rev-vdW-DF2 run on BuOH adsorbed on Ru(0001), with a quarter layer of O in hcp hollows (2×2), coverage 0.99 per nm², intact finished: shortest bond from adsorbate O to surface Ru = 2.25 Å